a-InGaZnO (In:Ga:Zn = 2:1:3), Zn atom (bonded to 5 O at 1.94 to 2.22 Å), non-defective cell, melt-quench realization 5 by HSE06 on r2SCAN geometries (remark: such values missed their lab check; a learned potential made the glass) -> quadrupole coupling C_Q of ⁶⁷Zn -24.4 MHz